DFT results

Task: estimate the r²SCAN+rVV10 result for the reaction Si-H* + HfCpCl3 → Si-HfCl3* + CpH (HfCpCl3 = trichloro(cyclopentadienyl)hafnium) on Si(100)-(2×1):H with one H per dimer atom (lateral cell area: 1.18 nm²).
Answer: bond distance of the new Hf-Si bond in the final state 2.65 Å